## Ga1 In2 Sb3 (Imm2, orthorhombic), +1.6% strain along [010], no Poisson relaxation
DFT-PBEsol results
elastic strain energy: 1.593 meV atom⁻¹
uniaxial stress (tension positive): 1.286 GPa

## ordered Hf0.25Zr0.75N (P4/mmm, tetragonal), biaxial ε∥ = +2.4%, (001) plane
r2SCAN+rVV10 results
remark: doubtful: it includes the strain energy of another functional's geometry
elastic strain energy: 31.96 meV atom⁻¹

## B2 LuIr (Pm-3m, cubic), biaxial ε∥ = -0.5%, (001) plane
DFT-r2SCAN results
elastic strain energy: 1.116 meV atom⁻¹
average in-plane normal stress (+ tensile, − compressive): -1.467 GPa

## ordered Ga0.5Al0.5P0.5Sb0.5 (Pmm2, orthorhombic), (010) plane strained biaxially by +2%, remaining dimensions unchanged
PET-OMat-S+D3(BJ) (machine-learned potential) results
elastic strain energy: 8.927 meV atom⁻¹
average in-plane normal stress (+ tensile, − compressive): 2.825 GPa

## alpha-LiAlO2 (R-3m, rhombohedral), ε_[0001] = -1%, uniaxial
DFT-r2SCAN results
elastic strain energy: 0.680 meV atom⁻¹
uniaxial stress (tension positive): -2.743 GPa

## ordered Zr0.5Ti0.5SSe, 2D form, ε = +2% along the shortest lattice translation, zero transverse strain
DFT-PBEsol results
elastic strain energy: 2.258 meV atom⁻¹
uniaxial membrane stress (negative in compression): 1.266 N/m

## Al1 Co1 Ni1 (Cm, monoclinic), (001) plane strained biaxially by +2%, remaining dimensions unchanged
PET-OMat-S (machine-learned potential) results
elastic strain energy: 10.41 meV atom⁻¹
average in-plane normal stress (+ tensile, − compressive): 6.818 GPa

## Cd5 Te6 Zn1 (P3m1, trigonal), (11-20) plane strained biaxially by +2.25%, remaining dimensions unchanged
bond-order (force field) results
elastic strain energy: 9.061 meV atom⁻¹
average in-plane normal stress (+ tensile, − compressive): 1.874 GPa